{"compound": "Hf4BN2", "space_group": "#63", "method": "DFT (PBEsol)", "calculated density [g/cc]": 13.38, "energy relative to the most stable decomposition products [meV/atom]": 52, "N(E_F) [per eV per atom]": 0.31}
{"compound": "antiperovskite Co3SnC", "method": "r2SCAN meta-GGA", "compression modulus [GPa]": 222}